Computed values

- C16H10ZnN4O2 (space group P-1), at 1 GPa: vdW-DF3-opt2 directional harmonic mean hole mass ⟨1/mh*⟩⁻¹ 1.987 m0
- Si3Ge5O16 (space group P1), at 1.5 GPa: vdW-DF2 directional harmonic mean hole mass ⟨1/mh*⟩⁻¹ 3.847 m0